Bi2CoRhO6 in P21/c was studied in r2SCAN+U, where its density of states at the Fermi level with spin-orbit coupling equals 0.28 per eV per atom. ordered Hf0.5Zr0.5Ni in Amm2 was studied in r2SCAN, where its density of states at the Fermi level with spin-orbit coupling equals 0.51 per eV per atom and its E_coh (SOC) equals 5.67 eV per atom.